ordered Ge0.375Si0.625 (No. 156), neutral vacant Si site (site 4 of 5), periodic cell with 32 atoms; r²SCAN (remark: doubtful); total spin magnetic moment of the cell: 0.111 Bohr magnetons; maximum local spin moment: 0.021 Bohr magnetons
MgCd3Zn2S6 (No. 156), Li on the Cd site (site 2 of 3), sublattice concentration 1/9; PW91 (remark: doubtful); total spin magnetic moment of the cell: 0.231 Bohr magnetons; maximum local spin moment: 0.043 Bohr magnetons